r²SCAN gives tetragonal GeLi₄Na₂S₂Sb (I-4m2) a polarization-dependent reflectance difference (633 nm) of 55 points.
r²SCAN predicts that tetragonal N₁₈Sc₈Ti₉Zn (P4/mmm) has a polarization-dependent reflectance difference (633 nm) of 15 points, a mean interband contribution to Im ε between 800 and 2500 nm of 3.1, an average 700–1350 nm optical absorption per particle volume for a small spherical nanoparticle in water of 25.2 μm² per μm³ and an average 400–700 nm optical absorption per particle volume for a small spherical nanoparticle in water of 12.0 μm² per μm³.
r²SCAN predicts that cubic Ca₃LaO₄ (I4₁32) has a polarization-dependent reflectance difference (633 nm) of 0 points, a mean interband contribution to Im ε between 800 and 2500 nm of 7.7, an average 700–1350 nm optical absorption per particle volume for a small spherical nanoparticle in water of 36.7 μm² per μm³ and an average 400–700 nm optical absorption per particle volume for a small spherical nanoparticle in water of 9.7 μm² per μm³.
r²SCAN gives rhombohedral LaN₇Sm₂Th₄ (R-3m) a polarization-dependent reflectance difference (633 nm) of 16 points and a color coordinate difference a* − b* of 51.
r²SCAN predicts that tetragonal MgN₂Nb (I4₁/amd) has a polarization-dependent reflectance difference (633 nm) of 14 points, a mean interband contribution to Im ε between 800 and 2500 nm of 3.8, an average 700–1350 nm optical absorption per particle volume for a small spherical nanoparticle in water of 6.1 μm² per μm³ and an average 400–700 nm optical absorption per particle volume for a small spherical nanoparticle in water of 25.7 μm² per μm³.
r²SCAN predicts that cubic CsO₃W (Pm-3m) has a polarization-dependent reflectance difference (633 nm) of 0 points, a mean interband contribution to Im ε between 800 and 2500 nm of 0.4, an average 700–1350 nm optical absorption per particle volume for a small spherical nanoparticle in water of 46.6 μm² per μm³ and an average 400–700 nm optical absorption per particle volume for a small spherical nanoparticle in water of 7.4 μm² per μm³.
r2SCAN+rVV10 predicts that Ta2N3 (P-4m2) has a polarization-dependent reflectance difference (633 nm) of 13 points.
PBEsol predicts that trigonal CaN₃Zr₂ (P-3m1) (wavelength: 633, thickness: 10) has a polarization-dependent reflectance difference (633 nm) of 10 points, an average 400–700 nm optical absorption per particle volume for a small spherical nanoparticle in water of 13.2 μm² per μm³, an average 700–1350 nm optical absorption per particle volume for a small spherical nanoparticle in water of 21.2 μm² per μm³ and a mean interband contribution to Im ε between 800 and 2500 nm of 11.8.